DFT results

We ran DFT-r2SCAN on Fe3N3H2 [P1] and found that its maximum local magnetic moment is 3.23 Bohr magnetons, its magnetization is 0.00 T and its min(E<sub>non</sub>-FM) − E<sub>FM</sub> is -307 meV per magnetic atom.